Computed values

Formula; Symmetry; System; measured; Functional; Remark; Result
the aqueous half-reaction [Ir(NH3)6]⁴⁺ + e⁻ ⇌ [Ir(NH3)6]³⁺; -; -; -; ωB97M-V/SMD//B3LYP-D4 with 12 explicit outer waters; the method's mean absolute error on like measurements is 0.19 V; standard redox potential (vs. SHE) 2.61 V
α-quartz silica; P3₂21; Sb_Si, energetically preferred configuration in each charge state; -; DD-r²SCAN; not checked against measurements; "(0/−) charge transition level above the VBM 5.93 eV; ∂(ε(0/-1) − E_VBM)/∂P 97 meV/GPa; pressure coefficient of EC − ε(0/-1) 32 meV/GPa"
orthorhombic Rh₂Si; Pnma; oxygen displaced off-center from the silicon lattice site; -; r²SCAN + defect scattering theory; not checked against measurements; "isotropic average of the dilute-limit defect resistivity per at.% 63.5 μΩ cm per at.%; a-axis residual resistivity per atomic percent in the dilute limit 71.6 μΩ cm per at.%; residual resistivity increase per at.% of defects along [010], dilute limit 67.7 μΩ cm per at.%; c-axis residual resistivity per atomic percent in the dilute limit 51.3 μΩ cm per at.%"
(1 1 0)-oriented cubic silver surface; Fm3̄m; unreconstructed surface; Ag (Fm-3m): mean surface energy = 1.14 J/m² (crystal-vapour); LDA on rescaled PBEsol geometries; not checked against measurements; surface energy per unit area 1.37 J m⁻²
SH⁻ + Mg DEA channel of gaseous Mg(SH); -; -; -; B2GP-PLYP-D3(BJ)//ωB97X-D3(BJ); not checked against measurements; 0 K thermochemical threshold energy -0.17 eV
L10 TiGa; -; geometry optimized at the r²SCAN level; -; HSE06 + Boltzmann transport with a constant relaxation time; the same calculation in r2SCAN missed its lab check on Hall coefficients for a constant mean free path; "ordinary Hall coefficient R0 at 295 K in a weak field parallel to a (negative for electron-like carriers) -0.771 ×10⁻¹⁰ m³/C; ordinary Hall resistivity per unit field ρH/B at 295 K for weak B along c (negative for electron-like conduction) -0.357 ×10⁻¹⁰ m³/C; ordinary RH at 295 K (low-field limit, directional average, negative if electron-like) -0.633 ×10⁻¹⁰ m³/C"
As-site-doped InAs (F-43m) with 5.6×10²⁰ Se atoms per cm³ (3.12% of that sublattice); -; periodic impurity array (q = 0), undoped r2SCAN+rVV10 latt. params., w/o SOC; -; TASK on r²SCAN geometries; not checked against measurements; calculated host Eg without dopants 0.654 eV
the aqueous equilibrium [Sr(H2O)9]²⁺ + C2H4NO2⁻ ⇌ [Sr(C2H4NO2)(H2O)7]⁺ + 2 H2O; -; ligand, in any protonation state: glycinate; -; r²SCAN-D4/SMD//B3LYP-D4 with no outer waters; "the same calculation in ωB97M-V/SMD missed its lab check; the method's mean absolute error on like measurements is 8.8 log units"; log₁₀ K_bind (25 °C) 5.5
single Mo adatom on the Cu_0.75W_0.25 top layer of Cu(111); -; -; -; r²SCAN+rVV10; "this method missed its lab check on metal adatoms; the adatom is metastable, as it's lower once it enters or rearranges the surface; functionals disagree on its spin; the added element's arrangement is assumed"; adsorption energy relative to the free atom (negative = bound) -3.915 eV
beta-Si3N4; P63/m; Fe migration by the interstitial mechanism, path: the lowest for long-range travel along one line, charge 0; -; DFT-HSE06; "the supercell may bias an open shell's anisotropy; not checked against measurements"; "biaxial strain sensitivity of the activation energy for migration, (001) plane, tension positive -62 meV/%; lowest (signed) strain coefficient of the migration energy among orientations, under uniaxial tension along [100] -33 meV/%; (∂Em/∂ε)_max over orientations, uniaxial stress along [100], tension positive -4 meV/%"
interstitial O₂ in a-In₂O₃; -; void-edge site that at charge 0 holds end-on triplet O₂, distal O not bonded to a metal, proximal O 2.62 Å from In, EF at the conduction band bottom, measured against gas-phase O₂; -; DD-PBE0; "a learned potential made the glass; not checked against measurements, and a related check on crystals missed; without dispersion; one site in one model"; "E_f (q = 0) 1.39 eV; E_f (q = -1) 1.10 eV; E_f (q = -2) 0.31 eV"
unsupported (101) nanosheet comprising 5 cationic layers of t-Hf₀.₅Zr₀.₅O₂ (P42/nmc); -; orientation given in the axes of a 3.6 × 3.6 × 5.2 Å cell, Hf planes alternating with Zr planes, 3 H₂O per surface, in-plane cell area 45 Å²; -; r²SCAN+rVV10; "not checked against measurements; it may have no barrier to the lower form; only metastable"; "longitudinal surface stress along the 7.16 Å edge of the surface cell (negative if compressive) 0.11 N/m; surface stress perpendicular to the 7.16 Å cell edge (tensile positive) 2.28 N/m; shear surface stress along the 7.16 Å cell edge (absolute value) 0.20 N/m"
monoclinic (P21/c) ZrO2 with Ce on 9.38% of the cation sites; -; stress-free, one quasi-random Zr29Ce3O64 cell; -; r²SCAN+rVV10; not checked against measurements; average high-frequency dielectric constant ε∞ 5.06
alpha-Ga2O3; R-3c; As on Ga's site; -; DFT-r2SCAN; -; "Q_Bader(As), q = +2 2.84 e; Q_Bader(As), q = 0 1.76 e"
amorphous InGaZnO₄ with 6.9 OH groups/nm²; -; C atom (bonded to H, O and 2 C) of intact adsorbed AlMe2(OiPr), 0.86 nm⁻² coverage; -; PBEsol ΔSCF on r²SCAN+rVV10 geometries; "its lab check passed, but had no case like this; one small patch, and a learned potential made the glass; the surface is metastable, as it has a lower form; a bond of the surface opens"; EB(C 1s) (adsorbate-free surface E_vac = 0, calibrated to one experimental line) 291.36 eV
amorphous In-Zn oxide (In:Zn = 1:2); -; "O atom (bonded to 4 Zn; 3.18 Å from the defect) at an O vacancy holding two H (charge +2; as one H on metal and a hydroxyl; the missing O was bonded to 2 In and 2 Zn; nearest metals Zn at 1.9 Å, In at 2.0 Å, In at 2.3 Å, Zn at 3.0 Å and Zn at 3.5 Å)"; -; DFT-r2SCAN; "such values missed their lab check; a learned potential made the glass; the sign means little, as η is near 1"; "C_Q(¹⁷O) 1.87 MHz; quadrupole asymmetry parameter η 0.94"